DFT results

Sn at the Σ7 [-111] symmetric tilt boundary with a (321) boundary plane in bcc Mo (substitutional at the most compressed Mo site, one solute per 0.93 nm²) was studied in r²SCAN (remark: this method missed its lab check), where its ΔE_seg (bulk Mo substitutional reference, negative = exothermic segregation) equals -0.42 eV.